Computed values

Task: estimate the the Bethe-Salpeter equation (on r2SCAN's bands) result for ZrPbO4 in P2/c, #13.
Answer: Bethe-Salpeter binding energy Eb of the first singlet exciton 0.332 eV, splitting between the lowest singlet and the lowest bright exciton 65 meV, offset above S1 of the lowest singlet exciton that is not optically dark 0.000 meV, total oscillator strength f_tot of the first bright exciton 0.36 per nm³, polarization-maximized oscillator strength of the lowest bright excitonic transition 1.1 per nm³ and energy of the lowest singlet exciton relative to the lowest triplet 113.5 meV

Task: estimate the the Bethe-Salpeter equation (on r2SCAN's bands) result for clinopyroxene InNaGe2O6.
Answer: Bethe-Salpeter binding energy Eb of the first singlet exciton 0.444 eV, splitting between the lowest singlet and the lowest bright exciton 58 meV, offset above S1 of the lowest singlet exciton that is not optically dark 58 meV, total oscillator strength f_tot of the first bright exciton 0.45 per nm³, polarization-maximized oscillator strength of the lowest bright excitonic transition 1.4 per nm³ and energy of the lowest singlet exciton relative to the lowest triplet 98.5 meV

Task: estimate the the Bethe-Salpeter equation (on r2SCAN's bands) result for Al2Ca4Si2O11 in C2/c, #15.
Answer: Bethe-Salpeter binding energy Eb of the first singlet exciton 0.646 eV, offset above S1 of the lowest singlet exciton that is not optically dark 0.000 meV and energy of the lowest singlet exciton relative to the lowest triplet 22.1 meV

Task: estimate the the Bethe-Salpeter equation (on r2SCAN's bands) result for beta-KSiH3 in Pnma, #62.
Answer: Bethe-Salpeter binding energy Eb of the first singlet exciton 0.591 eV, energy of the lowest singlet exciton relative to the lowest triplet 535.0 meV, polarization-maximized oscillator strength of the lowest bright excitonic transition 9.0 per nm³, total oscillator strength f_tot of the first bright exciton 2.99 per nm³, offset above S1 of the lowest singlet exciton that is not optically dark 18 meV and splitting between the lowest singlet and the lowest bright exciton 18 meV

Q: What does the Bethe-Salpeter equation (on r2SCAN's bands) give for cubic SnBaO3?
A: The Bethe-Salpeter binding energy Eb of the first singlet exciton is 0.144 eV, the polarization-maximized oscillator strength of the lowest bright excitonic transition is 0.4 per nm³, the total oscillator strength f_tot of the first bright exciton is 0.44 per nm³, the offset above S1 of the lowest singlet exciton that is not optically dark is 0.000 meV and the splitting between the lowest singlet and the lowest bright exciton is 0.000 meV.

Q: What does the Bethe-Salpeter equation (on r2SCAN's bands) give for Ruddlesden-Popper TiSr2O4?
A: The Bethe-Salpeter binding energy Eb of the first singlet exciton is 0.438 eV, the energy of the lowest singlet exciton relative to the lowest triplet is 6.1 meV, the polarization-maximized oscillator strength of the lowest bright excitonic transition is 0.217 per nm³, the total oscillator strength f_tot of the first bright exciton is 0.14 per nm³, the offset above S1 of the lowest singlet exciton that is not optically dark is 23 meV and the splitting between the lowest singlet and the lowest bright exciton is 23 meV.

Task: estimate the the Bethe-Salpeter equation (on r2SCAN's bands) result for lakargiite (ZrCaO3).
Answer: Bethe-Salpeter binding energy Eb of the first singlet exciton 0.565 eV, energy of the lowest singlet exciton relative to the lowest triplet 67.4 meV, polarization-maximized oscillator strength of the lowest bright excitonic transition 3.4 per nm³, total oscillator strength f_tot of the first bright exciton 1.13 per nm³, offset above S1 of the lowest singlet exciton that is not optically dark 18 meV and splitting between the lowest singlet and the lowest bright exciton 18 meV

Q: What does the Bethe-Salpeter equation (on r2SCAN's bands) give for Cs4MgF6 in R-3c?
A: The Bethe-Salpeter binding energy Eb of the first singlet exciton is 1.132 eV, the energy of the lowest singlet exciton relative to the lowest triplet is 91.4 meV, the offset above S1 of the lowest singlet exciton that is not optically dark is 0.000 meV and the splitting between the lowest singlet and the lowest bright exciton is 0.000 meV.